Computed values

ordered Ga0.5Al0.5N in P3m1 by r²SCAN => electron-phonon coupling λ with 0.1 holes per atom in r2SCAN 0.23, logarithmic mean energy of the phonons that couple with 0.1 holes per atom in r2SCAN 35.4 meV, superconducting temperature by anisotropic theory with 0.1 holes per atom in r2SCAN 0.0 K, superconducting temperature with 0.1 holes per atom in r2SCAN 0.0 K
MgMn2(PO4)2 in P21/c, (100) slab by r²SCAN+U => surface energy 0.55 J/m2
Sr5As2P6 in C2/m by r²SCAN+rVV10 => formation energy -1.00 eV/atom
Ca2Rh3Au in R-3m by r²SCAN => density 8.83 g/cm³, energy above competing phases 1 meV/atom, cohesive energy 4.51 eV/atom, states at Fermi level 0.59 per eV per atom